Relaxed structures from a DFT study of interstitial C near the interface of nitrided SiO2 on 4H-SiC(11-20)

They can include metastable forms and reference structures, such as a clean host or a free molecule. Learned potentials proposed many of the starting structures, and made any amorphous part.

A periodic cell (C69H4N12O60Si107, charge +1, net moment 1 μB), relaxed in HSE06:
252
Lattice="10.6618 0 0 0 10.0772 0 0.2082 1.0451 27.3764" pbc="T T T"
Si 2.634 0.163 0.607
C 2.69 2.156 0.568
Si 8.078 0.42 0.743
Si 0.9 2.888 0.698
Si 9.959 5.402 0.685
Si 6.251 7.824 0.722
C 6.35 9.711 0.711
Si 4.654 5.297 0.827
Si 0.955 7.848 0.8
Si 6.432 2.899 0.887
N 0.891 4.649 0.861
N 6.281 4.624 0.912
N 4.679 7.04 0.929
N 10.034 7.144 0.918
N 1.017 9.613 0.875
N 7.965 2.166 0.995
C 3.643 9.679 2.125
Si 0.105 0.241 2.209
Si 5.404 0.264 2.203
C 0.074 2.13 2.193
C 5.37 2.155 2.203
Si 3.603 2.769 2.196
C 3.612 4.655 2.222
C 8.977 4.682 2.153
Si 1.839 5.287 2.219
Si 7.22 5.312 2.239
C 1.906 7.165 2.236
C 7.245 7.189 2.169
Si 3.678 7.763 2.22
Si 9.018 7.809 2.206
C 8.997 9.708 2.17
Si 8.977 2.794 2.264
Si 2.749 0.23 3.723
C 2.734 2.13 3.72
Si 6.326 7.813 3.747
C 6.31 9.707 3.728
Si 8.096 0.258 3.75
C 8.086 2.162 3.786
Si 0.96 2.764 3.757
Si 6.302 2.783 3.778
C 0.969 4.656 3.759
C 6.311 4.674 3.764
Si 4.52 5.292 3.779
Si 9.86 5.301 3.751
C 4.545 7.191 3.773
C 9.865 7.198 3.766
Si 0.99 7.804 3.776
C 0.971 9.696 3.758
Si 0.085 0.249 5.3
Si 5.417 0.249 5.28
C 0.076 2.143 5.288
C 5.403 2.144 5.279
Si 3.626 2.763 5.282
Si 8.965 2.774 5.32
C 3.63 4.652 5.292
C 8.966 4.663 5.282
Si 1.855 5.286 5.301
Si 7.192 5.297 5.306
C 1.871 7.181 5.299
C 7.202 7.19 5.279
Si 3.645 7.808 5.304
Si 8.977 7.812 5.301
C 3.639 9.697 5.266
C 8.97 9.7 5.283
C 2.737 2.143 6.814
C 8.068 2.146 6.837
Si 0.962 2.767 6.831
Si 6.293 2.772 6.828
C 0.964 4.655 6.825
C 6.296 4.659 6.825
Si 4.52 5.288 6.834
Si 9.854 5.292 6.829
C 4.528 7.183 6.83
C 9.86 7.184 6.826
Si 0.973 7.806 6.833
Si 6.302 7.809 6.821
C 0.969 9.694 6.832
C 6.299 9.698 6.81
Si 2.743 10.326 6.82
Si 8.075 10.33 6.827
C 5.396 2.145 8.345
C 7.191 7.183 8.344
Si 5.404 10.329 8.349
C 0.068 2.14 8.357
Si 3.622 2.767 8.364
Si 8.955 2.766 8.376
C 3.624 4.656 8.357
C 8.957 4.655 8.355
Si 1.85 5.287 8.365
Si 7.184 5.29 8.364
C 1.86 7.18 8.354
Si 3.634 7.807 8.369
Si 8.966 7.806 8.36
C 3.628 9.696 8.354
C 8.963 9.694 8.356
Si 0.076 10.325 8.377
C 2.725 2.141 9.9
C 8.055 2.141 9.903
Si 0.947 2.76 9.902
Si 6.28 2.77 9.886
C 0.953 4.649 9.889
C 6.287 4.658 9.889
Si 4.514 5.288 9.894
Si 9.84 5.282 9.898
C 4.527 7.184 9.899
C 9.857 7.176 9.883
Si 0.972 7.801 9.89
Si 6.302 7.808 9.881
C 0.962 9.69 9.918
C 6.293 9.695 9.872
Si 2.737 10.322 9.904
Si 8.069 10.325 9.897
C 10.712 2.132 11.427
C 5.391 2.152 11.408
Si 3.603 2.77 11.446
C 8.933 4.645 11.43
C 3.63 4.662 11.42
Si 1.845 5.273 11.421
Si 7.162 5.29 11.43
C 1.864 7.179 11.403
C 7.191 7.187 11.403
Si 3.644 7.803 11.444
Si 8.977 7.804 11.417
C 3.623 9.7 11.443
C 8.952 9.696 11.43
Si 5.409 10.329 11.405
Si 8.929 2.75 11.455
Si 10.727 10.313 11.472
Si 9.851 5.288 12.939
C 9.9 7.174 12.938
C 6.303 9.696 12.938
C 2.671 2.147 13.015
C 8.025 2.129 13.024
Si 0.896 2.723 12.995
Si 6.256 2.772 12.967
C 0.936 4.627 12.957
C 6.271 4.663 13
Si 4.488 5.293 12.983
C 4.564 7.176 13.006
Si 1.004 7.793 12.956
Si 6.329 7.801 12.961
Si 2.711 10.34 12.988
Si 8.079 10.302 12.997
C 0.956 9.681 13.068
N 5.224 2.14 14.236
N 2.021 7.105 14.212
N 7.335 7.139 14.249
N 10.578 2.005 14.302
N 3.493 4.627 14.285
N 9.015 9.58 14.328
Si 3.643 2.876 14.443
Si 1.886 5.374 14.387
Si 7.245 5.385 14.447
Si 8.943 7.818 14.413
Si 5.345 10.454 14.353
Si 8.998 2.77 14.515
C 9 4.671 14.514
Si 3.588 7.825 14.466
C 3.648 9.689 14.459
Si 10.598 10.334 14.556
H 3.143 10.049 15.364
O 6.311 10.08 15.579
O 0.917 5.162 15.699
O 9.648 7.111 15.72
H 8.42 2.279 15.783
O 6.454 4.949 15.788
Si 9.979 5.502 15.877
O 4.144 7.326 15.906
O 3.12 2.527 15.96
O 0.415 9.911 16.084
O 4.127 4.675 17.088
Si 5.708 5.045 17.198
Si 6.332 9.989 17.161
O 9.505 5.035 17.348
Si 3.294 3.325 17.376
Si 4.587 7.578 17.435
O 5.07 9.106 17.637
O 7.698 9.301 17.607
O 6.359 1.393 17.749
Si 0.488 9.949 17.72
O 5.796 6.552 17.758
O 1.86 3.575 18.049
O 0.407 1.412 18.162
O 6.365 3.979 18.21
O 1.876 9.343 18.279
O 4.167 2.497 18.467
O 3.386 7.286 18.475
O 10.009 9.149 18.561
Si 5.771 2.554 18.67
Si 9.794 5 18.929
Si 0.913 2.675 19.002
Si 8.464 9.272 19.015
O 0.346 6.02 19.281
O 10.258 3.524 19.393
Si 2.662 8.426 19.355
O 8.518 5.482 19.809
O 7.839 8.026 19.83
O 8.208 10.588 19.938
O 3.823 9.257 20.099
O 6.221 2.31 20.186
O 1.767 2.252 20.306
O 1.717 7.805 20.522
Si 0.57 6.702 20.727
Si 8.341 6.806 20.738
Si 7.105 1.175 20.918
O 9.811 7.291 21.256
O 6.073 10.092 21.386
Si 4.487 9.777 21.46
Si 2.362 1.896 21.742
O 3.745 1.09 21.784
O 0.892 5.569 21.859
O 7.353 6.53 21.987
O 7.864 1.933 22.133
O 9.242 4.268 22.437
O 1.22 1.014 22.501
O 4.242 8.651 22.596
O 2.687 3.213 22.652
Si 8.079 3.272 23.001
Si 10.542 5.054 23.015
O 6.722 4.171 23.055
Si 6.741 5.78 23.292
O 5.241 6.353 23.596
Si 4.919 7.933 23.861
O 0.589 3.995 23.976
O 10.181 6.272 23.997
Si 2.047 3.393 24.116
O 6.384 8.557 24.069
Si 1.08 10.834 24.086
O 8.516 2.803 24.502
O 1.882 9.53 24.549
O 10.19 10.811 24.461
O 7.664 5.964 24.637
O 1.852 1.973 24.853
O 8.891 8.226 25.005
O 7.608 10.519 25.013
O 2.893 4.326 25.121
Si 9.079 6.625 25.101
Si 8.906 1.383 25.165
O 4.024 8.243 25.185
Si 7.457 8.934 25.183
Si 2.847 9.17 25.79
O 5.048 3.243 25.933
C 6.093 3.262 26.529
Si 3.595 4.174 26.533
O 9.515 6.14 26.593
O 6.957 8.424 26.631
O 3.396 10.492 26.632
O 9.172 1.406 26.757
H 0.378 3.614 26.834
O 1.91 8.366 26.832
O 4.251 5.596 26.87
H 6.014 11.038 27.176

A periodic cell (C69H4N12O60Si107), relaxed in HSE06:
252
Lattice="10.6618 0 0 0 10.0772 0 0.2082 1.0451 27.3764" pbc="T T T"
Si 2.639 0.163 0.626
C 2.75 2.119 0.613
Si 8.006 0.397 0.744
Si 0.98 2.855 0.677
Si 6.214 7.804 0.726
C 6.299 9.675 0.724
Si 6.257 2.838 0.817
Si 4.603 5.275 0.815
Si 9.984 5.386 0.79
Si 0.941 7.843 0.806
N 0.902 4.617 0.901
N 6.226 4.593 0.93
N 4.644 7.025 0.928
N 10.02 7.139 0.944
N 1.01 9.602 0.883
N 7.822 2.122 0.983
C 3.623 9.646 2.147
Si 0.076 0.231 2.196
Si 5.379 0.252 2.221
C 0.041 2.118 2.157
Si 3.592 2.732 2.236
Si 8.911 2.762 2.206
C 8.938 4.653 2.189
Si 1.84 5.26 2.24
Si 7.171 5.274 2.234
C 1.888 7.142 2.241
C 7.215 7.161 2.173
Si 3.66 7.742 2.226
Si 8.985 7.797 2.215
C 8.965 9.694 2.169
C 5.346 2.134 2.278
C 3.599 4.631 2.253
Si 2.721 0.209 3.725
Si 8.071 0.243 3.748
C 2.692 2.108 3.749
Si 0.919 2.743 3.743
Si 6.305 7.79 3.748
C 6.29 9.681 3.744
C 8.067 2.141 3.779
Si 6.277 2.756 3.785
C 0.941 4.637 3.775
C 6.29 4.651 3.785
Si 4.504 5.266 3.787
Si 9.827 5.274 3.766
C 4.526 7.166 3.784
C 9.838 7.175 3.775
Si 0.965 7.785 3.772
C 0.941 9.677 3.758
Si 0.061 0.233 5.295
Si 5.395 0.232 5.282
C 0.05 2.125 5.291
C 5.38 2.126 5.303
Si 3.6 2.743 5.29
Si 8.94 2.753 5.309
C 3.608 4.633 5.307
C 8.942 4.643 5.301
Si 1.833 5.266 5.304
Si 7.17 5.276 5.309
C 1.849 7.163 5.302
C 7.182 7.17 5.288
Si 3.625 7.79 5.302
Si 8.954 7.795 5.302
C 3.616 9.678 5.275
C 8.947 9.682 5.288
C 2.715 2.126 6.829
C 8.045 2.13 6.84
Si 0.941 2.751 6.825
Si 6.27 2.755 6.832
C 0.944 4.639 6.835
C 6.275 4.644 6.837
Si 4.5 5.271 6.836
Si 9.834 5.275 6.832
C 4.509 7.167 6.836
C 9.842 7.168 6.832
Si 0.954 7.791 6.829
Si 6.283 7.793 6.819
C 0.948 9.679 6.834
C 6.278 9.681 6.818
Si 2.722 10.311 6.819
Si 8.054 10.314 6.824
C 7.175 7.17 8.348
Si 5.386 10.316 8.348
C 5.377 2.131 8.357
C 10.71 2.128 8.36
Si 3.603 2.754 8.367
Si 8.935 2.753 8.371
C 3.607 4.643 8.365
C 8.939 4.641 8.362
Si 1.833 5.273 8.363
Si 7.167 5.277 8.363
C 1.844 7.168 8.356
Si 3.617 7.794 8.366
Si 8.949 7.793 8.358
C 3.61 9.683 8.358
C 8.944 9.682 8.358
Si 10.719 10.312 8.371
C 2.707 2.131 9.908
C 8.038 2.131 9.905
Si 0.93 2.75 9.897
Si 6.263 2.76 9.885
C 0.938 4.639 9.892
C 6.272 4.648 9.893
Si 4.5 5.278 9.892
Si 9.825 5.271 9.895
C 4.513 7.174 9.9
C 9.843 7.166 9.884
Si 0.957 7.791 9.886
Si 6.288 7.797 9.878
C 0.946 9.68 9.917
C 6.278 9.684 9.872
Si 2.721 10.313 9.901
Si 8.053 10.315 9.892
C 5.376 2.145 11.41
C 10.697 2.125 11.427
Si 3.588 2.762 11.445
C 8.921 4.637 11.431
C 3.617 4.654 11.423
Si 1.833 5.266 11.417
Si 7.15 5.284 11.426
C 1.853 7.172 11.403
C 7.18 7.179 11.403
Si 3.631 7.797 11.44
Si 8.965 7.798 11.413
C 3.609 9.693 11.443
C 8.938 9.689 11.429
Si 5.395 10.321 11.398
Si 8.915 2.743 11.451
Si 10.714 10.306 11.464
Si 9.842 5.283 12.932
C 9.892 7.169 12.937
C 6.29 9.691 12.931
C 2.658 2.144 13.02
C 8.011 2.123 13.023
Si 0.883 2.72 12.989
Si 6.243 2.77 12.961
C 0.927 4.624 12.955
C 6.261 4.66 12.997
Si 4.478 5.289 12.979
C 4.554 7.171 13.002
Si 0.997 7.788 12.954
Si 6.319 7.796 12.955
Si 2.699 10.338 12.983
Si 8.066 10.296 12.992
C 0.946 9.677 13.06
N 5.21 2.143 14.23
N 2.016 7.105 14.215
N 7.326 7.136 14.248
N 10.565 2.005 14.296
N 3.484 4.627 14.286
N 9.007 9.576 14.323
Si 5.333 10.459 14.338
Si 3.633 2.877 14.445
Si 1.878 5.373 14.382
Si 7.241 5.381 14.437
Si 8.935 7.815 14.409
Si 8.986 2.767 14.509
C 8.993 4.667 14.507
Si 3.586 7.825 14.46
C 3.64 9.69 14.455
Si 10.59 10.333 14.538
H 3.136 10.047 15.362
O 6.324 10.115 15.55
O 0.911 5.159 15.694
O 9.638 7.106 15.718
H 8.413 2.281 15.781
O 6.462 4.935 15.78
Si 9.972 5.497 15.868
O 4.172 7.346 15.896
O 3.129 2.537 15.971
O 0.432 9.921 16.056
O 4.148 4.692 17.089
Si 6.389 10.034 17.128
Si 5.729 5.054 17.194
O 9.508 5.02 17.338
Si 3.32 3.34 17.383
Si 4.643 7.604 17.415
O 7.797 9.403 17.523
O 5.161 9.118 17.623
O 6.383 1.433 17.726
O 5.838 6.565 17.734
Si 0.537 9.989 17.685
O 0.438 1.455 18.114
O 1.896 3.605 18.067
O 6.387 4.005 18.22
O 1.948 9.409 18.212
O 4.198 2.516 18.473
O 3.441 7.338 18.457
O 10.077 9.186 18.543
Si 5.802 2.575 18.675
Si 9.837 5.012 18.913
Si 0.945 2.689 19.001
Si 8.52 9.314 18.954
O 0.383 6.054 19.215
Si 2.721 8.503 19.31
O 10.297 3.543 19.394
O 7.868 8.029 19.672
O 8.571 5.481 19.81
O 8.231 10.589 19.918
O 3.884 9.34 20.044
O 6.268 2.326 20.18
O 1.783 2.227 20.295
O 1.741 7.891 20.444
Si 8.376 6.863 20.646
Si 0.607 6.772 20.651
Si 7.166 1.209 20.924
O 9.841 7.378 21.137
Si 4.512 9.819 21.444
O 6.102 10.156 21.419
O 3.724 1.093 21.803
Si 2.33 1.884 21.76
O 0.98 5.659 21.772
O 7.337 6.648 21.853
O 8.005 1.982 22.07
O 1.163 1.017 22.484
O 4.224 8.648 22.515
O 9.616 4.124 22.63
O 2.646 3.199 22.654
O 6.923 4.249 22.823
Si 8.24 3.301 22.988
Si 10.798 5.169 23.067
Si 6.733 5.833 23.124
O 5.214 6.357 23.441
O 10.155 6.463 23.766
Si 4.843 7.916 23.806
O 6.271 8.582 24.09
Si 0.951 10.913 24.076
Si 2.268 3.451 24.206
O 1.159 4.615 24.183
O 7.623 6.086 24.449
O 10.052 10.817 24.403
O 8.425 2.805 24.515
O 1.801 9.648 24.573
O 1.576 2.129 24.821
Si 9.029 6.765 24.86
O 8.812 8.358 24.884
O 7.466 10.569 25.04
O 3.534 3.79 25.136
O 3.89 8.222 25.09
Si 8.8 1.391 25.178
Si 7.355 8.981 25.183
Si 2.78 9.194 25.771
O 9.36 4.697 26.401
C 9.495 5.908 26.482
O 6.955 8.401 26.635
O 3.364 10.488 26.624
Si 4.035 3.996 26.657
O 9.112 1.361 26.759
H 0.56 3.527 26.787
O 1.856 8.371 26.812
O 5.588 3.475 26.857
O 4.121 5.62 26.886
H 5.968 11.066 27.21

A periodic cell (C69H4N12O60Si107, charge -1, net moment 1 μB), relaxed in HSE06:
252
Lattice="10.6618 0 0 0 10.0772 0 0.2082 1.0451 27.3764" pbc="T T T"
Si 2.652 0.185 0.615
C 2.687 2.17 0.581
Si 7.978 0.408 0.736
Si 0.919 2.891 0.702
Si 9.953 5.404 0.705
Si 6.231 7.924 0.713
C 6.343 9.719 0.737
Si 6.375 2.87 0.769
Si 4.657 5.315 0.823
Si 0.942 7.861 0.806
N 6.261 4.636 0.936
N 0.879 4.657 0.878
N 4.67 7.066 0.927
N 10.023 7.148 0.929
N 1.019 9.622 0.881
N 7.945 2.166 0.986
Si 5.426 0.274 2.139
C 3.639 9.687 2.141
Si 0.091 0.25 2.2
C 0.062 2.14 2.196
C 5.37 2.175 2.212
Si 3.613 2.771 2.186
Si 8.947 2.788 2.235
C 3.605 4.668 2.235
C 8.962 4.684 2.16
Si 1.84 5.295 2.217
Si 7.196 5.317 2.228
C 1.9 7.174 2.24
C 7.229 7.19 2.175
Si 3.679 7.781 2.209
Si 8.99 7.825 2.203
C 8.998 9.719 2.17
Si 2.751 0.239 3.712
Si 8.078 0.261 3.731
C 2.726 2.14 3.73
Si 0.952 2.769 3.745
Si 6.282 2.783 3.748
Si 9.846 5.306 3.739
Si 6.321 7.834 3.73
C 8.074 2.167 3.787
C 0.959 4.663 3.766
C 6.301 4.678 3.779
Si 4.516 5.299 3.77
C 4.538 7.199 3.779
C 9.857 7.204 3.77
Si 0.981 7.815 3.767
C 0.969 9.706 3.765
C 6.293 9.723 3.753
Si 0.076 0.256 5.288
Si 5.413 0.258 5.273
C 0.067 2.151 5.293
C 5.395 2.154 5.29
Si 3.62 2.769 5.271
Si 8.952 2.779 5.302
C 3.622 4.661 5.301
C 8.956 4.67 5.287
Si 1.848 5.293 5.292
Si 7.181 5.304 5.295
C 1.863 7.189 5.304
C 7.193 7.198 5.287
Si 3.641 7.819 5.292
Si 8.966 7.821 5.29
C 3.632 9.706 5.278
C 8.962 9.708 5.287
C 2.729 2.151 6.822
C 8.059 2.154 6.841
Si 0.954 2.773 6.82
Si 6.283 2.778 6.817
C 0.956 4.662 6.831
C 6.288 4.667 6.835
Si 4.513 5.295 6.825
Si 9.845 5.298 6.818
C 4.521 7.191 6.837
C 9.853 7.191 6.831
Si 0.966 7.814 6.823
Si 6.296 7.819 6.811
C 0.962 9.703 6.838
C 6.291 9.707 6.826
Si 2.736 10.334 6.811
Si 8.067 10.336 6.816
Si 5.398 10.336 8.345
C 10.722 2.148 8.362
C 5.389 2.153 8.354
Si 3.614 2.774 8.356
Si 8.946 2.773 8.366
C 3.617 4.664 8.363
C 8.95 4.662 8.36
Si 1.843 5.294 8.356
Si 7.176 5.298 8.357
C 1.854 7.188 8.359
C 7.184 7.19 8.351
Si 3.628 7.815 8.361
Si 8.959 7.813 8.352
C 3.621 9.704 8.362
C 8.956 9.702 8.362
Si 0.069 10.332 8.369
C 2.718 2.148 9.906
C 8.048 2.148 9.908
Si 0.939 2.766 9.895
Si 6.272 2.776 9.881
C 0.947 4.656 9.893
C 6.281 4.665 9.895
Si 4.508 5.295 9.888
Si 9.833 5.288 9.89
C 4.521 7.191 9.904
C 9.851 7.183 9.888
Si 0.966 7.808 9.884
Si 6.296 7.815 9.876
C 0.956 9.698 9.924
C 6.287 9.702 9.88
Si 2.731 10.329 9.899
Si 8.063 10.332 9.891
C 10.705 2.139 11.432
C 5.384 2.159 11.414
Si 3.596 2.776 11.44
C 3.624 4.669 11.425
C 8.928 4.651 11.434
Si 1.839 5.279 11.416
Si 7.156 5.297 11.426
C 1.859 7.186 11.408
C 7.185 7.193 11.409
Si 3.639 7.81 11.44
Si 8.972 7.811 11.413
C 3.617 9.707 11.448
C 8.946 9.702 11.435
Si 5.404 10.335 11.402
Si 8.922 2.757 11.45
Si 10.721 10.32 11.468
Si 9.845 5.294 12.935
C 9.895 7.18 12.942
C 6.298 9.703 12.943
C 8.019 2.135 13.028
C 2.665 2.153 13.018
Si 0.89 2.729 12.992
Si 6.249 2.777 12.966
C 0.931 4.633 12.959
C 6.266 4.669 13.004
Si 4.483 5.299 12.98
C 4.559 7.182 13.012
Si 1 7.799 12.955
Si 6.325 7.807 12.96
Si 2.705 10.346 12.986
Si 8.075 10.307 12.996
C 0.951 9.688 13.075
N 5.219 2.145 14.244
N 2.014 7.112 14.218
N 10.573 2.014 14.308
N 3.489 4.633 14.289
N 7.33 7.145 14.255
N 9.011 9.586 14.337
Si 3.636 2.881 14.44
Si 1.881 5.38 14.384
Si 7.24 5.391 14.445
Si 8.94 7.823 14.414
Si 5.339 10.458 14.351
Si 8.993 2.776 14.513
C 8.995 4.677 14.516
Si 3.583 7.83 14.466
C 3.642 9.695 14.462
Si 10.595 10.342 14.561
H 3.137 10.055 15.367
O 6.3 10.071 15.581
O 0.915 5.167 15.701
O 9.644 7.115 15.724
H 8.418 2.289 15.785
O 6.454 4.954 15.791
Si 9.976 5.505 15.877
O 4.132 7.335 15.915
O 3.106 2.534 15.957
O 0.412 9.937 16.1
O 4.123 4.675 17.091
Si 5.704 5.044 17.199
Si 6.332 9.983 17.16
O 9.51 5.034 17.35
Si 3.289 3.323 17.375
Si 4.58 7.579 17.443
O 5.069 9.106 17.647
O 7.695 9.287 17.602
O 6.365 1.392 17.735
Si 0.495 9.954 17.737
O 5.79 6.551 17.758
O 1.865 3.577 18.063
O 0.441 1.407 18.213
O 6.358 3.974 18.207
O 1.879 9.327 18.284
O 4.168 2.484 18.45
O 3.387 7.282 18.488
O 10.006 9.151 18.557
Si 5.771 2.543 18.666
Si 9.797 5.002 18.934
Si 0.934 2.684 19.045
Si 8.459 9.26 19.016
O 0.346 6.024 19.284
O 10.263 3.526 19.395
Si 2.663 8.421 19.376
O 8.514 5.482 19.798
O 7.838 8.012 19.823
O 8.198 10.582 19.92
O 3.825 9.244 20.119
O 6.213 2.293 20.175
O 1.792 2.305 20.353
O 1.707 7.801 20.529
Si 0.562 6.696 20.743
Si 8.329 6.793 20.751
Si 7.104 1.167 20.92
O 9.801 7.291 21.252
O 6.079 10.077 21.377
Si 4.491 9.768 21.488
O 3.767 1.097 21.77
Si 2.393 1.923 21.797
O 0.887 5.562 21.858
O 7.332 6.512 21.977
O 7.882 1.936 22.099
O 9.235 4.28 22.402
O 1.253 1.02 22.521
O 4.255 8.643 22.614
O 2.743 3.219 22.714
Si 8.098 3.264 22.996
O 6.734 4.151 23.034
Si 10.543 5.023 23.022
Si 6.737 5.756 23.307
O 5.238 6.337 23.586
O 0.575 3.904 23.905
Si 4.921 7.913 23.896
O 10.201 6.23 24.016
O 6.386 8.525 24.091
Si 1.117 10.829 24.116
Si 2.062 3.404 24.177
O 8.588 2.771 24.458
O 1.925 9.517 24.536
O 10.232 10.786 24.484
O 7.687 5.94 24.615
O 1.882 1.965 24.878
O 7.652 10.493 24.917
O 8.892 8.203 24.982
Si 9.087 6.61 25.115
Si 8.931 1.352 25.176
O 2.762 4.393 25.206
O 4.014 8.214 25.2
Si 7.465 8.931 25.206
H 6.931 2.994 25.831
Si 2.85 9.159 25.819
O 4.934 3.291 25.882
C 6.142 3.338 26.478
Si 3.687 4.143 26.51
O 9.522 6.137 26.601
O 3.37 10.476 26.645
O 6.995 8.423 26.652
O 9.141 1.381 26.761
O 1.872 8.362 26.827
H 0.371 3.622 26.851
O 4.202 5.632 26.897
